compound, symmetry, system, method, remark, result
Ni3Ga7, Im-3m, "neutral vacant nickel site (Va_Ni), 40-site supercell, μ_Ga at the Ga-rich limit", DFT-HSE06, doubtful: it includes the strain energy of another functional's geometry, formation energy E_f 0.36 eV
Cs2AgAs, Cmcm, -, DD-r2SCANH, -, calculated VBM–CBM gap 1.97 eV
AgIn5S4Se4, P-42m, "phosphorus at the selenium position (P_Se), 1/8 substitution", DFT-r2SCAN, -, lattice parameter a 5.691 Å; c 11.79 Å; average nearest-neighbor distance at the 3-coordinate dopant site 2.463 Å; change in average atomic volume -1.138 %
AgBi2S3F, P21/m, "(010) facet, slab thickness = 9.8 Å", DFT-r2SCAN, -, calculated lowest direct bandgap 1.381 eV
Mg2Au2Ag3, C2/m, -, AM05, -, density of electronic states g(E) within roughly 0.2 eV on either side of the Fermi level 0.259 states/eV per atom
SrCaGe4O10, P1, -, rigid-ion Morse (force field), doubtful, cell volume per atom 12.1 A^3/atom
Mg3La3Cu3As2P4, Cm, -, DFT-PBEsol, -, harmonic mean of the directional hole effective masses 0.354 mₑ; mixing enthalpy with respect to P3m1 MgLaCuP2 and P3m1 MgLaCuAs2 1.787 meV/atom
ordered Hf0.375Zr0.625N, P-1, "neutral vacant nitrogen site (Va_N) (site 2 of 4), calculated in a cell of 32 atoms", DFT-PBEsol, -, density of electronic states g(E) within roughly 0.4 eV on either side of the Fermi level 0.316 states/eV per atom
Ni2AgIn2, P3m1, "(11-20) facet, slab thickness = 4.3 Å", DFT (LDA), doubtful: it includes the strain energy of another functional's geometry, surface energy γ 1.26 J/m²
Ru4GeSi3, P4/mmm, "In substituting for Ge, 1 in 4", BEEF-vdW, -, density of electronic states g(E) within roughly 0.4 eV on either side of the Fermi level 0.222 states/eV per atom
ordered In0.4Ga0.6P, C2, -, GFN1-xTB (tight binding), -, G_Hill 35.04 GPa; Hill Young's modulus EH 90.47 GPa; ν (Hill average) 0.291; Vickers hardness (empirical model) 5.290 GPa
MgSc2Fe, P4/mmm, "(110) surface, 6.6 Å film", r2SCAN+rVV10, -, density of electronic states g(E) within roughly 0.2 eV on either side of the Fermi level 1.196 states/eV per atom